Calculated properties

According to LAK + Boltzmann transport with a constant mean free path, hexagonal Ca-Pt compound CaPt₂ [P6₃/mmc, No. 194] (geometry optimized at the r²SCAN level) (remark: the same calculation in r2SCAN missed its lab check; a component's sign depends on the scattering that is assumed) has an ordinary low-field Hall coefficient RH for B ∥ a at 295 K (negative for electrons) of -5.73 ×10⁻¹⁰ m³/C, a 295 K low-field ordinary Hall coefficient (B along c, electrons negative, holes positive) of -2.32 ×10⁻¹⁰ m³/C and an orientation-averaged normal Hall coefficient at 295 K (low field, negative for n-type conduction) of -4.59 ×10⁻¹⁰ m³/C. At the HSE06 + Boltzmann transport with a constant mean free path level, cubic Y-Ru-Cd compound Y₄RuCd [F-43m, No. 216] (geometry optimized at the r²SCAN level) (remark: the same calculation in r2SCAN missed its lab check) shows an ordinary low-field Hall coefficient RH at 295 K (negative for electrons) of -1.24 ×10⁻¹⁰ m³/C. At the HSE06 + Boltzmann transport with a constant mean free path level, tetragonal Hg-Cd compound HgCd₂ [I4/mmm, No. 139] (geometry optimized at the r²SCAN level) (remark: the same calculation in r2SCAN missed its lab check; the mean Hall coefficient's sign depends on the scattering that is assumed) shows an ordinary low-field Hall coefficient RH for B ∥ a at 295 K (negative for electrons) of 0.886 ×10⁻¹⁰ m³/C, a 295 K low-field ordinary Hall coefficient (B along c, electrons negative, holes positive) of -0.197 ×10⁻¹⁰ m³/C and an orientation-averaged normal Hall coefficient at 295 K (low field, negative for n-type conduction) of 0.525 ×10⁻¹⁰ m³/C. According to PBEsol + Boltzmann transport with a constant relaxation time, tetragonal lanthanum iridium germanide (LaIrGe) [I4₁md, No. 109] (geometry optimized at the r²SCAN level) (remark: the same calculation in r2SCAN missed its lab check on Hall coefficients for a constant mean free path) has an ordinary low-field Hall coefficient RH for B ∥ a at 295 K (negative for electrons) of 5.32 ×10⁻¹⁰ m³/C, a 295 K low-field ordinary Hall coefficient (B along c, electrons negative, holes positive) of -3.22 ×10⁻¹⁰ m³/C and an orientation-averaged normal Hall coefficient at 295 K (low field, negative for n-type conduction) of 2.47 ×10⁻¹⁰ m³/C. At the LAK + Boltzmann transport with a constant relaxation time level, L12 Al₃Sc (geometry optimized at the r²SCAN level) (remark: the same calculation in r2SCAN missed its lab check on Hall coefficients for a constant mean free path) shows an ordinary low-field Hall coefficient RH at 295 K (negative for electrons) of -2.71 ×10⁻¹⁰ m³/C. At the LAK + Boltzmann transport with a constant relaxation time level, NaTl-type LiCd [Fd-3m, No. 227] (geometry optimized at the r²SCAN level) (remark: the same calculation in r2SCAN missed its lab check on Hall coefficients for a constant mean free path) shows an ordinary low-field Hall coefficient RH at 295 K (negative for electrons) of 0.977 ×10⁻¹⁰ m³/C. At the LAK + Boltzmann transport with a constant mean free path level, B2 YAu (geometry optimized at the r²SCAN level) (remark: the same calculation in r2SCAN missed its lab check) shows an ordinary low-field Hall coefficient RH at 295 K (negative for electrons) of 0.502 ×10⁻¹⁰ m³/C. According to PBEsol + Boltzmann transport with a constant relaxation time, V3CP [Cmcm] (r2SCAN structure, axes a < c < b) (remark: the same calculation in r2SCAN missed its lab check on Hall coefficients for a constant mean free path; so anisotropic that a polycrystal's value can lie far from the mean) has an ordinary low-field Hall coefficient RH for B ∥ a at 295 K (negative for electrons) of -3.56 ×10⁻¹⁰ m³/C, an ordinary Hall coefficient for B ∥ b and ωcτ ≪ 1 at 295 K (RH < 0 for electrons) of -1.40 ×10⁻¹⁰ m³/C, a 295 K low-field ordinary Hall coefficient (B along c, electrons negative, holes positive) of -1.52 ×10⁻¹⁰ m³/C and an orientation-averaged normal Hall coefficient at 295 K (low field, negative for n-type conduction) of -2.16 ×10⁻¹⁰ m³/C.